| Formula | Case | Method | Remark | Result |
|---|---|---|---|---|
| otherwise H-terminated 4H-SiC(0001) with bilayer steps | reaction Cl* + H* → HCl(g) (recombinative desorption) at an atom of a step's edge and a top atom bonded to it (C-Cl and Si-H), in-plane supercell area 2.62 nm² | r2SCAN+rVV10 | other bonds change too; the saddle covers only part of the step; the surface rearranged as it relaxed | Cl-H distance at the transition state (a bond that the reaction forms) 2.05 Å; Si-H distance at the transition state (a bond that the reaction breaks) 1.58 Å; C-Cl distance at the transition state (a bond that the reaction breaks) 3.14 Å; lower bound on the transition state's imaginary frequency 224 cm-1 |
| Ge(001)-(2×1):H surface, apart from the reacting sites | reaction Cl* + H* → HCl(g) (recombinative desorption) at the two atoms of one dimer (Ge-Cl and Si-H), in-plane supercell area 2.56 nm² | r2SCAN+rVV10 | the saddle may be that of another motion | Cl-H distance at the transition state (a bond that the reaction forms) 1.28 Å; Si-H distance at the transition state (a bond that the reaction breaks) 3.96 Å; Ge-Cl distance at the transition state (a bond that the reaction breaks) 3.05 Å; lower bound on the transition state's imaginary frequency 112 cm-1 |